First-principles data

nitrogen incorporated in place of oxygen in an amorphous In-Ga-O network (In-to-Ga ratio of 3 to 1), parent site O, CN = 4: Ga 2.01 Å, In 2.07 Å, In 2.08 Å, In 2.28 Å, Fermi level: CBM, references: ½N2, ½O2 | hybrid DFT (HSE06) (remark: a learned potential made the glass; not checked against measurements, and a related check on crystals missed; one site in one model) | defect formation energy E^f[X^q] for q = +1 5.17 eV | defect formation energy E^f[X^q] for q = -1 3.96 eV
AlCl3 on Ge(100)(2×1) with a single OH and a single H on each dimer, the OH groups aligned on one side of the row, adsorbed as the whole molecule, 0.78 per square nanometre | RPA+rSE@PBEsol//r2SCAN+rVV10 (remark: not checked against measurements; counts from the monomer, though the vapour can be largely dimers) | electronic adsorption energy ΔE_ads, exothermic negative -2.33 eV
Nb_S defect in a free-standing 2H-WS2 monolayer | hybrid DFT (HSE06) (remark: not checked against measurements) | E^f[X⁰] with bcc Nb and α-S as reference states 4.42 eV
CO2 adsorbed on Al/Sc-terminated Al3Sc(111) | r2SCAN+rVV10//rev-vdW-DF2 (remark: the same calculation in rev-vdW-DF2 missed its lab check on binding energies) | free energy of adsorption with harmonic vibrational contributions at 200 °C and 10 Pa -0.11 eV | free energy of adsorption with harmonic vibrational contributions at 300 °C and 10 Pa 0.15 eV | free energy of adsorption with harmonic vibrational contributions at 400 °C and 10 Pa 0.40 eV
reaction H3PO4 + V(O)(OH)2(OV(O)(OH)2) → V(O)(OH)2(OP(O)(OH)2) + V(O)(OH)3 in aqueous solution, 1 M undissociated species in pure water, implicit solvent only | PBE0-D3(BJ)/SMD//B3LYP-D4 (remark: checked against only a few measurements) | free energy of reaction ΔGr (T = 25 °C) 7.1 kJ/mol
gas-phase dissociative ionization e⁻ + GaMe2(OtBu) → GaMe(OtBu)⁺ + CH3 + 2 e⁻ | B2GP-PLYP-D3(BJ)//ωB97X-D3(BJ) (remark: not checked against measurements) | 0 K thermochemical limit for the reaction 9.32 eV
hydrogen-terminated 4H-SiC(0001) with one Si-H bond per top-layer Si atom, etch step (*C)2SiF2 + HF(g) + H2O(g) → (*C)SiF3 + *CH + H2O(g) (HF breaking the Si-C back bond, with H2O as the proton's relay; once the site has reacted with 1 HF), 0.98 nm² supercell | r2SCAN+rVV10 (remark: this method missed its lab check on barriers; on the hexagonally stacked one of this polytype's two terraces) | barrier height ΔE‡ above the adsorbed pre-reaction complex 2.28 eV | E(TS) − E(separated reactants) 1.53 eV
a-InGaZnO4 (low density, 5.53 g/cc), In atom (neighbours O at 2.06, 2.08, 2.17 and 2.25 Å; H at 1.88 Å; nearest metal In at 3.09 Å; 1.88 Å from the defect) at an O vacancy holding one H (charge +1; as H on metal; the missing O was bonded to 2 In and 1 Ga; nearest metals In at 2.0 Å, In at 2.2 Å, Ga at 2.9 Å, Ga at 3.1 Å and Zn at 3.2 Å) | HSE06 ΔSCF on r2SCAN geometries (remark: not checked against measurements; a learned potential made the glass; without the cell's charged background, about 0.2 eV higher per unit of positive charge) | In 3d binding energy relative to the average for indium in the defect-free film 0.16 eV
bare tungsten(110), reaction Hf(OtBu)4 → Hf(OtBu)3* + OtBu* (Hf(OtBu)4 = tetrakis(tert-butoxo)hafnium) at a full inhibitor layer of acetic acid (bound by AcOH → C2H3O2* + ½ H2; 7.4 per nm²), less one molecule per cell,, 1.48 nm² supercell, gas pressure 10 Pa | transition-state theory on optB88-vdW//r2SCAN+rVV10 (remark: not checked against measurements; from a constrained structure, not a true saddle; the inhibitors move aside, over an unknown barrier; with estimated vibrations) | lg(k/s⁻¹) for the reaction starting from the adsorbed state, 250 °C -44.0
TiO2:Mg,Ta (rutile, 1 Mg_Ti + 2 Ta_Ti in 8 f.u.), zero-stress geometry, most favorable configuration found, SG Imm2, directions from the ideal rutile cell, a ≤ b | PBEsol on r2SCAN+rVV10 geometries (remark: not checked against measurements) | mean Z*aa(Ta) 7.78 e | ⟨Z*bb⟩ of Ta 7.78 e | avg. Ta Born effective charge (BEC, cc component) 7.41 e | mean Z*aa(Ti) 5.81 e | ⟨Z*bb⟩ of Ti 5.81 e | avg. Ti Born effective charge (BEC, cc component) 7.23 e
a-In–Ga–Zn–O with cation ratio In:Ga:Zn = 1:2:1, O atom (bonded to 1 In and 3 Ga at 1.91 to 2.58 Å), non-defective cell, melt-quench realization 3 | HSE06 on r2SCAN geometries (remark: such values missed their lab check; a learned potential made the glass) | nuclear quadrupole coupling constant C_Q of ¹⁷O 4.84 MHz
interstitial O in a stack of amorphous Al2O3 between W(110) electrodes with 6.2 more O per nm², 3.3 Å inside the electrode from interface 1, 8.8×10¹³ per cm² | DFT-PBEsol (remark: one site in one model; not checked against measurements) | defect formation energy, EF set by the metal electrode, μ from the total energy of the O2 molecule 0.16 eV